DFT results

compound	system	theory	remark	difference in gas-referenced transition-state energy between the covered and clean surfaces (covered − clean) [eV]
dissociation of adsorbed N2H4 into NH2NH* and H* on Ir(211) bearing 1.6 hexafluoroacetylacetonate per nm²	1.82 nm² cell, hfac: hexafluoroacetylacetonate	rev-vdW-DF2	this method missed its lab check on clean surfaces' barriers; the clean surface's cell may differ in width	-0.34
CH3CH(CH3)OH* → CH3CH(CH2)OH* + H* on Ru(0001) with 0.6 p-cymene molecules per nm² preadsorbed	1.59 nm² cell, cymene: p-cymene	RPBE//rev-vdW-DF2	the clean surface's cell may differ in width	0.26